At the HSE06 ΔSCF level, an O atom (bonded to 2 Si at 1.60 to 1.70 Å with an angle of 132°; 3.4 Å from the defect's centre; 1.7 Å into the Si0.5Ge0.5 from the interface) at interstitial H (charge -1; 3.3 Å into the Si0.5Ge0.5 from the interface) in a stack of SiO2 on Si0.5Ge0.5(001) strained to Si (remark: atoms' shifts narrowly missed their lab check; one small model of the interface; the alloy is an ordered stand-in) shows a core-level O 1s binding-energy shift (relative to the same atom without the defect) of -1.12 eV.

At the ωB97X-D3(BJ) level, gaseous Zr(NMe2)3(O2CH)⁺ (doublet, cation of: tris(dimethylamido)(formato)zirconium) shows a Hirshfeld charge on the Zr atom of 0.73 e, a least positive Hirshfeld charge on one dimethylamido ligand of 0.03 e, a most positive Hirshfeld charge on one dimethylamido ligand of 0.36 e, a Hirshfeld charge on the formato ligand of -0.15 e, a Hirshfeld spin population on the Zr atom of -0.01 and a lowest Hirshfeld spin population on one dimethylamido ligand of 0.04.